Computed values

Compound & System & Functional & Remark & Result \\
\hline
gas-phase dissociative ionization e⁻ + WCl5(NEt2) → WCl4(NEt2) + Cl⁺ + 2 e⁻ & - & ωB97M-V//ωB97X-D3(BJ) & not checked against measurements & thermochemical threshold at 0 K 14.91 eV \\
the gas-phase protolysis RhClI2 + HI → RhI3 + HCl & - & PBE0-D3(BJ)//ωB97X-D3(BJ) & the same calculation in ωB97M-V missed its lab check on transition metals' reaction enthalpies; a ground state's spin is unsure & enthalpy of reaction at 298 K -54.8 kJ/mol \\
double-layer MoSi$_2$N$_4$ with no interlayer rotation and AbBcBbA BcCaCcB stacking order & at 1 GPa vertical pressure, sites listed from the bottom up, capitals for anions & rev-vdW-DF2 with spin-orbit coupling & not checked against measurements & Γ-point valence band edge referenced to the upper vacuum level -5.375 eV; contribution of layer 1 from the bottom to the valence band maximum 93 %; contribution of layer 2 from the bottom to the valence band maximum 7 %; vacuum-aligned CBM at K (top-side vacuum reference) -3.827 eV; contribution of layer 1 from the bottom to the conduction band minimum 0.00 %; contribution of layer 2 from the bottom to the conduction band minimum 100 % \\
wurtzite aluminum nitride & defect pair of Zr on the Al site and Zn on the Al site (Zr$_{Al}$–Zn$_{Al}$), minimum-energy configuration at every charge state & hybrid DFT (HSE06) & not checked against measurements & hydrostatic strain-induced shift in formation energy for charge state q = -1 at ΔV/V = -1.5%, with E$_F$ at the valence band maximum 265 meV; hydrostatic strain-induced shift in formation energy for charge state q = -1 at ΔV/V = +1.5%, with E$_F$ at the valence band maximum -260 meV; strain-induced shift in formation energy under -2% in-plane biaxial strain on (001), q = -1, E$_F$ = E$_{VBM}$ 916 meV; strain-induced shift in formation energy under +2% in-plane biaxial strain on (001), q = -1, E$_F$ = E$_{VBM}$ -916 meV; ΔE$_{form}$ (-1% strain, uniaxial stress ∥ [100], q = -1, E$_F$ at VBM, most stable orientation) 153 meV; ΔE$_{form}$ (+1% strain, uniaxial stress ∥ [100], q = -1, E$_F$ at VBM, most stable orientation) -176 meV \\
*HCOOH → *COOH + *H on N(CH$_3$)$_2$*-precovered Mo(110), 4.5 N(CH$_3$)$_2$* nm⁻² & cell cross-section 1.12 nm^2 & harmonic transition-state theory on rev-vdW-DF2 & this method missed its lab check on clean surfaces' barriers; the layer rearranges into a higher form than its reference, and a lower one may exist & lg(k$_{fwd}$/s⁻¹) at 200 °C 11.4; lg(k$_{fwd}$/s⁻¹) at 300 °C 11.6; lg(k$_{fwd}$/s⁻¹) at 400 °C 11.8; log10(k$_{rev}$/s⁻¹) at 300 °C, per site at unit coverages 4.9 \\
aqueous half-reaction [Cu(C$_3$H$_5$O$_3$)(H$_2$O)$_4$]⁺ + e⁻ → [Cu(C$_3$H$_5$O$_3$)(H$_2$O)$_2$] + 2 H$_2$O & ligand, in any protonation state: L-lactate & PBE0-D3(BJ)/SMD//B3LYP-D4 with 12 explicit outer waters & the method's mean absolute error on like measurements is 0.19 V & standard reduction potential vs. SHE 0.32 V \\
thermal ALD of Cu on Cu(111) from [Cu(Me-amd)]2, then AlH3(N(CH3)3) & doses: 10 Pa for 2 s then 100 Pa for 10 s, with 5 s purges, Me-amd: N,N'-dimethylacetamidinate & a mean-field microkinetic model on optB88-vdW//rev-vdW-DF2 (worse than guessing on published processes) & this model missed its lab check; the precursor already loosens a ligand as it lands; the model has no sink for the precursor's carbon, so any that stays limits growth; unlimited, CVD-like growth from an endless supply of gas, off the film's composition, with solid CuAl favoured; the co-reactant alone keeps depositing its own metal & net Cu gain per ALD cycle at a substrate temperature of 200 °C 52 atoms/nm² \\
amorphous SiO2 with 4.1 OH per nm² & band of the Si-O stretch of O bonded to Hf and Si (mixed with the Si-O stretch of OH bonded to Si; antisymmetric Hf-O stretch of O bonded to Hf and Si; the lower in wavenumber of 2 such; one mode per cell) at the reacting site after the step O-H* + O-HfCl3* → (O)2HfCl2* + HCl (earlier: HfCl4 binds at O-H and loses Cl as HCl), 1.5 nm² cell & r2SCAN+rVV10 & not checked against measurements; one small patch, and a learned potential made the glass; the product may have lower forms & absolute IR intensity A per cell (E-field perpendicular to the surface) 2.0 km/mol \\
clean InAs(111)B-2×2 & reaction HCl(g) → Cl* + H* (dissociative adsorption) at two atoms of one trimer (bare As and bare As), 1.92 nm² cell & rev-vdW-DF2//r2SCAN+rVV10 & r2SCAN+rVV10 missed its lab check on barriers; a lower path may exist & energy barrier measured from the adsorbed state 1.16 eV; ΔE‡ measured from the infinitely separated reactants 0.90 eV; reverse barrier 0.04 eV \\
SiO$_2$ on strained Si$_{0.75}$Ge$_{0.25}$(001), lattice-matched in-plane to Si & Si dangling bond (backed by two Si and one Ge, a centre of the Pb family) near the interface, 0.9 Å into the Si0.75Ge0.25 from interface 1, total charge 0, reaction: Si• + H2S → Si-SH + H & LC-ωPBE & one path at one site in one model; the bonds that change differ from those named; the released atom ends up bonded, not free; an end point may not be fully relaxed; not checked against measurements & energy barrier from the initial state to the transition state 0.72 eV; reverse barrier 1.17 eV; ΔE = E$_{final}$ − E$_{initial}$ -0.45 eV \\
gas-phase protolysis MoHCp2(OH) + H2O → MoCp2(OH)2 + H2 & - & ωB97X-D3(BJ) & - & new Mo–O bond length in the first product 2.03 Å; Mo-O Mayer BO (bond formed, product 1) 0.86; Hirshfeld atomic charge of molybdenum in product 1 0.60 e; length of the hydrogen–hydrogen bond formed in the second reaction product 0.76 Å; Mayer bond order of the newly formed hydrogen–hydrogen bond in the second product 1.00 \\
protolytic elimination of HI from TaH$_3$I$_2$ + H$_2$ to form TaH$_4$I in the gas phase & - & PW6B95-D3(BJ)//ωB97X-D3(BJ) & the same calculation in ωB97M-V missed its lab check on transition metals' reaction enthalpies & enthalpy of reaction at 298 K 184.4 kJ/mol \\
amorphous In-Ga-Zn oxide (In:Ga:Zn = 2:3:1) & O atom (bonded to 2 In and 1 Ga; to 1 In and 2 Ga without the defect; 2.04 Å from the defect) at an O vacancy (charge +2; the missing O was bonded to 4 In; nearest metals In at 2.0 Å, In at 2.3 Å, In at 2.3 Å, In at 2.4 Å and Ga at 3.8 Å) & HSE06 on r2SCAN geometries & such values missed their lab check; a learned potential made the glass; includes a lasting rearrangement of the glass & nuclear quadrupole coupling constant C_Q of ¹⁷O 4.57 MHz \\
amorphous ternary oxide containing indium and zinc in a mole ratio of 1 to 2 & Zn atom (bonded to 4 O; 2.93 Å from the defect) at an O vacancy holding one H (charge +1; as H on metal; the missing O was bonded to 2 In and 2 Zn; nearest metals Zn at 2.0 Å, In at 2.1 Å, Zn at 2.1 Å, In at 2.5 Å and Zn at 2.9 Å) & DFT (r2SCAN) & such values missed their lab check; a learned potential made the glass & ⁶⁷Zn NQCC (C_Q) 21.4 MHz; η (EFG) 0.45 \\
gaseous GeMe2F2 & name: difluorodimethylgermane & binary-encounter-Bethe (BEB) theory on Hartree-Fock orbitals with an ωB97M-V threshold & this method missed its lab check & σ$_{max}$ (total electron-impact ionization) 9.79 Å² \\
wet-etch step in which aqueous F⁻ breaks the Sn-O bond of the SnO$_2$ cluster model SnF$_3$-OSn(OH)$_3$ & alternative path (not the lowest found) with the incoming ligand adding to the metal first, 3 extra explicit waters, 1 M etchant & LC-ωPBE-D3(BJ)/SMD//B3LYP-D4 & this method missed its lab check; the metal has fewer neighbors than in many solids, so may react far more easily than its film; the metal may hold too few waters; ωB97M-V's barriers on metals are below measured ones; forms with a further bridge, which can be much lower, were left out & ΔG‡ at 25 °C (maximum rise in G from the reactants or any prior minimum) 92.1 kJ/mol \\